With time-dependent r²SCAN, we obtain for Be4PtIr4Ru in P4/mmm, tetragonal a main EELS peak energy (TDDFT) of 29.1 eV. With time-dependent LDA, we obtain for NaICl6 in R-3, rhombohedral a main EELS peak energy (TDDFT) of 20.4 eV. With time-dependent r²SCAN, we obtain for OsMgB4 in Pbam, orthorhombic a main EELS peak energy (TDDFT) of 22.9 eV. Calculations on Be4PtIr4Os in P4/mmm, tetragonal with time-dependent r²SCAN yield a main EELS peak energy (TDDFT) of 29.0 eV. With time-dependent r²SCAN, we obtain for hexagonal BaTiS3 in P63/mmc a main EELS peak energy (TDDFT) of 23.2 eV. With time-dependent r²SCAN, we obtain for B19 RhMo in Pmma, orthorhombic a main EELS peak energy (TDDFT) of 27.5 eV. Calculations on Li2PoCl6 in P-31m, trigonal with time-dependent LDA yield a main EELS peak energy (TDDFT) of 19.8 eV. With time-dependent r²SCAN, we obtain for Be4PtIr4Tc in P4/mmm, tetragonal a main EELS peak energy (TDDFT) of 28.6 eV. Calculations on MgS2 in Pnnm, orthorhombic with time-dependent LDA yield a main EELS peak energy (TDDFT) of 18.9 eV. With time-dependent LDA, we obtain for LuB2C in R-3m, rhombohedral a main EELS peak energy (TDDFT) of 20.9 eV. With time-dependent LDA, we obtain for OsNbB2 in Amm2, orthorhombic a main EELS peak energy (TDDFT) of 25.8 eV. With time-dependent LDA, we obtain for MgLi5SiP in P-6m2, hexagonal a main EELS peak energy (TDDFT) of 13.0 eV. With time-dependent LDA, we obtain for MgSiS4 in C2/m, monoclinic a main EELS peak energy (TDDFT) of 18.4 eV. Calculations on BaLiCl3 in Pm-3m, cubic with time-dependent LDA yield a main EELS peak energy (TDDFT) of 24.0 eV. With time-dependent LDA, we obtain for OsMnB4 in P-6m2, hexagonal a main EELS peak energy (TDDFT) of 27.7 eV. Calculations on EuS2 in I4/mcm, tetragonal with time-dependent LDA yield a main EELS peak energy (TDDFT) of 18.0 eV.